Simulation summary

- NaLiSe (space group P6₃/mmc): r²SCAN+U ΔSCF Stokes shift of Eu²⁺ 0.22 eV, depth of Eu²⁺'s 5d level below the conduction band 0.46 eV
- CsBaI₃ (space group Cmcm): r²SCAN+U ΔSCF Stokes shift of Eu²⁺ 0.16 eV, depth of Eu²⁺'s 5d level below the conduction band 0.67 eV